Calculated properties

loss of one H atom from adsorbed Si2H6 to the Mo(110) surface, leaving SiH3SiH2* and H*, at a N(CH3)2 precoverage of 4.5 per nm², 1.12 nm² cell by r2SCAN+rVV10//rev-vdW-DF2 (remark: the same calculation in rev-vdW-DF2 missed its lab check on clean surfaces' barriers; it may split as it lands; the saddle is mainly another motion than the bond's breaking) => intrinsic activation energy of the surface step, from the adsorbed reactant 0.85 eV
the reaction CNC(CH2)NC* → CH2CNC* + CN* on Ru(0001) by rev-vdW-DF2 (remark: this method missed its lab check) => intrinsic activation energy of the surface step, from the adsorbed reactant 1.08 eV